Computed values

| Compound | Space group | Method | ρ(300 K) [uOhm cm] |
|---|---|---|---|
| InTiHf2B4 | P-6m2, hexagonal | r2SCAN | 20.3 |
| SnLa2Te7 | Cmmm, orthorhombic | PBEsol | 39.3 |
| PtPd2LaB | P4mm, tetragonal | r2SCAN | 13.4 |
| half-Heusler SnAuMg | - | r2SCAN | 7.4 |
| Ag3SF2 | Immm, orthorhombic | r2SCAN | 76.9 |
| Mo6Nb5Hf | P-3m1, trigonal | r2SCAN | 8.4 |
| Ni3PtSi4 | P21/m | r2SCAN | 16.6 |
| Ti3GeN | Cmcm | PBEsol | 25.5 |
| Ta3Ti | R3m, rhombohedral | r2SCAN | 69.4 |
| Mo5Sc4C9 | P-6m2, hexagonal | r2SCAN | 98.0 |
| LiZn3 | P63/mmc | r2SCAN | 6.7 |
| OsRu3Si4 | R-3m, rhombohedral | r2SCAN | 4.3 |
| ReTa4C4 | I4/m, tetragonal | r2SCAN | 44.6 |
| Zn2MgLu | Fm-3m, cubic | r2SCAN | 8.7 |
| GaSmSb2 | C2221, orthorhombic | r2SCAN | 38.0 |
| SnLu2N | P63/mmc, hexagonal | r2SCAN | 21.4 |
| Ni2La2I | C2, monoclinic | r2SCAN | 167.2 |
| Co2HoB2 | I4/mmm, tetragonal | r2SCAN | 12.2 |
| ZrHfC2 | R-3m, rhombohedral | r2SCAN | 15.4 |
| Cu2Pd2Li | R-3m, rhombohedral | r2SCAN | 4.5 |
| Ti6LiC5O2 | R-3m, rhombohedral | PBEsol | 27.6 |
| HfTaC2 | R-3m | PBEsol | 14.3 |
| Be2Ni3Si2 | R3m, rhombohedral | r2SCAN | 8.5 |
| InAu2Tb2 | P4/mbm, tetragonal | r2SCAN | 53.7 |